Calculated properties

At the r²SCAN+rVV10//rev-vdW-DF2 level, the reaction SiH2Cl2* → SiHCl2* + H* on Si-terminated TaSi2(10-12) precovered with 6.5 I per nm² (1.53 nm² cell) (remark: the same calculation in rev-vdW-DF2 missed its lab check on clean surfaces' barriers; the barrier may be too high, as the path starts above the reactants' lowest state; the layer rearranges into a higher form than its reference, and a lower one may exist; the search may have missed a lower arrangement of the layer; it binds differently on the clean surface) shows an energy of the transition state less that on the clean surface, both relative to the gas of 3.42 eV. At the optB88-vdW//rev-vdW-DF2 level, the surface reaction Si2H6_ad → SiH3SiH2_ad + H_ad on Si-terminated WSi2(112) (tetragonal phase) in the presence of 8.0 coadsorbed Cl per nm² (A = 1.24 nm²) (remark: the same calculation in rev-vdW-DF2 missed its lab check on clean surfaces' barriers; the layer has a lower arrangement that the search missed; the saddle has no imaginary mode on a rigid slab; the surface itself rearranges; may include a further rebuilding of the surface; it binds differently on the clean surface) shows an energy of the transition state less that on the clean surface, both relative to the gas of 0.53 eV. According to RPBE//rev-vdW-DF2, the reaction Zn(C2H5)2* → Zn(C2H5)* + C2H5* on Ru(0001) precovered with 11.8 F per nm² (1.02 nm² cell) (remark: only an estimate, as no saddle converged; a reactant or product has no intact minimum; the clean surface's value is doubtful; it binds differently on the clean surface) has an energy of the transition state less that on the clean surface, both relative to the gas of -0.84 eV. According to rev-vdW-DF2, dissociation of adsorbed TiI4 into TiI3* and I* on Si-terminated TiSi2(111) (C54 structure) bearing 5.9 I atoms per nm² (A = 1.36 nm²) (remark: this method missed its lab check on clean surfaces' barriers; the layer has a lower arrangement that the search missed; the surface itself rearranges; only an estimate, as no saddle converged; it binds differently on the clean surface; the clean surface's value is doubtful) has an energy of the transition state less that on the clean surface, both relative to the gas of 3.28 eV. According to RPBE//rev-vdW-DF2, *Ir(CH2CHCH2)3 → *Ir(CH2CHCH2)2 + *CH2CHCH2 on Ir(111) (CH2CHCH2 precoverage 1.9 nm⁻²) (A = 1.61 nm²) (remark: it binds differently on the clean surface; the clean surface's value is doubtful) has an energy of the transition state less that on the clean surface, both relative to the gas of 0.28 eV. At the RPBE//rev-vdW-DF2 level, the splitting of surface-bound MoOCl into adsorbed MoO and one chlorine adatom on the silicon-terminated (110) face of Mo3Si precovered with 11.8 oxygen atoms per square nanometer (A = 1.35 nm²) (remark: the layer has a lower arrangement that the search missed; the barrier may be too high, as the path starts above the reactants' lowest state; the surface itself rearranges; the layer rearranges into a higher form than its reference, and a lower one may exist) shows an energy of the transition state less that on the clean surface, both relative to the gas of 1.52 eV. According to optB88-vdW//rev-vdW-DF2, Si2Cl6(ads) → SiCl2SiCl3(ads) + Cl(ads) on NiSi2(111) (Si termination, Si precoverage 15.6 nm⁻²) (A = 1.15 nm²) (remark: the same calculation in rev-vdW-DF2 missed its lab check on clean surfaces' barriers; it binds differently on the clean surface) has an energy of the transition state less that on the clean surface, both relative to the gas of 0.01 eV. According to rev-vdW-DF2, dissociation of adsorbed SiH2Cl2 into SiHCl2* and H* on Si-terminated CoSi2(111) bearing 3.6 CO per nm² (A = 1.12 nm²) (remark: this method missed its lab check on clean surfaces' barriers; the clean surface's value is doubtful; it binds differently on the clean surface) has an energy of the transition state less that on the clean surface, both relative to the gas of 0.36 eV. According to optB88-vdW//rev-vdW-DF2, the reaction Mo((CH3)3CN)2(N(CH3)2)2* → Mo(CH3C(CH2)(CH3)N)((CH3)3CN)(N(CH3)2)2* + H* on Si-terminated tetragonal MoSi2(112) precovered with 4.8 CH3 per nm² (A = 1.65 nm²) (remark: the same calculation in rev-vdW-DF2 missed its lab check on clean surfaces' barriers; the surface itself rearranges; the layer rearranges into a higher form than its reference, and a lower one may exist; it binds differently on the clean surface) has an energy of the transition state less that on the clean surface, both relative to the gas of 3.07 eV. According to optB88-vdW//rev-vdW-DF2, CH3OH(ads) → CH2OH(ads) + H(ads) on Mo(110) at a C6H6 precoverage of 1.7 nm⁻² (A = 1.75 nm²) (remark: the same calculation in rev-vdW-DF2 missed its lab check on clean surfaces' barriers; the clean surface's cell may differ in width) has an energy of the transition state less that on the clean surface, both relative to the gas of 0.04 eV. At the RPBE//rev-vdW-DF2 level, the Al(CH3)2Cl* → Al(CH3)Cl* + CH3* step on a mixed Al/Co-terminated CoAl(110) slab carrying 6.6 co-adsorbed Cl per nm² (A = 0.91 nm²) (remark: may include the slab's own magnetism; the program warned about an electronic state; the layer rearranges into a higher form than its reference, and a lower one may exist; it binds differently on the clean surface) shows an energy of the transition state less that on the clean surface, both relative to the gas of 1.80 eV. According to rev-vdW-DF2, the reaction Si3H8* → SiH3SiH2* + SiH3* on Si-terminated IrSi(011) (axes b < a < c) precovered with 7.6 Si per nm² (1.57 nm² cell) (remark: this method missed its lab check on clean surfaces' barriers; it binds differently on the clean surface; the clean surface's value is doubtful) has an energy of the transition state less that on the clean surface, both relative to the gas of 0.66 eV. According to RPBE//rev-vdW-DF2, the surface reaction CH3OH* → CH3* + OH* on Rh(111) precovered with 1.9 (Cp)/nm² (A = 1.57 nm²) (remark: a lower path, on which other bonds change too, may exist; it binds differently on the clean surface; the clean surface's cell may differ in width) has an energy of the transition state less that on the clean surface, both relative to the gas of 0.36 eV. At the optB88-vdW//rev-vdW-DF2 level, the reaction Pt(CH3)2(CO)2* + H* → Pt(CH3)(CO)2* + CH4* on Si-terminated PtSi(011) (axes b < a < c) precovered with 2.5 H per nm² (1.58 nm² cell) (remark: the same calculation in rev-vdW-DF2 missed its lab check on clean surfaces' barriers) shows an energy of the transition state less that on the clean surface, both relative to the gas of 0.03 eV. According to r²SCAN+rVV10//rev-vdW-DF2, Rh(CH2CHCH2)(CO)2(ad) → Rh(CH2CHCH2)(CO)(ad) + CO(ad) on RhSi(011) (MnP prototype, axis lengths b < a < c, Si-terminated) with Si precoverage 12.6 nm⁻² (A = 1.58 nm²) (remark: the same calculation in rev-vdW-DF2 missed its lab check on clean surfaces' barriers; the barrier may be too high, as the path starts above the reactants' lowest state; the search may have missed a lower arrangement of the layer; the clean surface's value is doubtful) has an energy of the transition state less that on the clean surface, both relative to the gas of 1.29 eV. At the optB88-vdW//rev-vdW-DF2 level, the reaction Ru(CO)4* → Ru(CO)3* + CO* on Ru/Si-terminated CsCl-type RuSi(110) precovered with 4.1 I per nm² (A = 0.97 nm²) (remark: the same calculation in rev-vdW-DF2 missed its lab check on clean surfaces' barriers; the saddle has no imaginary mode on a rigid slab; the saddle is mainly another motion than the bond's breaking; the clean surface's value is doubtful) shows an energy of the transition state less that on the clean surface, both relative to the gas of 1.04 eV. At the optB88-vdW//rev-vdW-DF2 level, the reaction Co(acac)3* → Co(CH3C(O)CHC(CH2)O)(acac)2* + H* on Co/Si-terminated CoSi(100) precovered with 10.2 H per nm² (1.56 nm² cell, acac: acetylacetonate) (remark: the same calculation in rev-vdW-DF2 missed its lab check on clean surfaces' barriers; it binds differently on the clean surface) shows an energy of the transition state less that on the clean surface, both relative to the gas of 1.88 eV. According to optB88-vdW//rev-vdW-DF2, the reaction Cu(hfac)(vtms)* → Cu(CF3C(O)CC(CF3)O)(vtms)* + H* on Al-terminated θ-CuAl2(001) precovered with 13.7 H per nm² (1.83 nm² cell, hfac: hexafluoroacetylacetonate, vtms: vinyltrimethylsilane, SiC5H12) (remark: the same calculation in rev-vdW-DF2 missed its lab check on clean surfaces' barriers; the barrier may be far too high, as the path may not begin at the reactant's lowest pose; the surface itself rearranges; the layer rearranges into a higher form than its reference, and a lower one may exist; may include a further rebuilding of the surface; the clean surface was searched harder than the layer; it binds differently on the clean surface) has an energy of the transition state less that on the clean surface, both relative to the gas of 2.03 eV. According to r²SCAN+rVV10//rev-vdW-DF2, the reaction NiCp2* → Ni(Cp)* + (Cp)* on Ni/Si-terminated NiSi(111) precovered with 3.9 I per nm² (1.54 nm² cell) (remark: the same calculation in rev-vdW-DF2 missed its lab check on clean surfaces' barriers; the layer rearranges into a higher form than its reference, and a lower one may exist; DFT didn't follow the whole path; the clean surface's value is doubtful) has an energy of the transition state less that on the clean surface, both relative to the gas of 0.36 eV. At the optB88-vdW//rev-vdW-DF2 level, dissociation of adsorbed NbCl5 into NbCl4* and Cl* on Si-terminated NbSi2(10-12) bearing 6.5 CH3 per nm² (A = 1.53 nm²) (remark: the same calculation in rev-vdW-DF2 missed its lab check on clean surfaces' barriers; the surface itself rearranges; the layer rearranges into a higher form than its reference, and a lower one may exist; may include a further rebuilding of the surface; getting through the layer probably has a higher barrier; it binds differently on the clean surface) shows an energy of the transition state less that on the clean surface, both relative to the gas of 2.28 eV.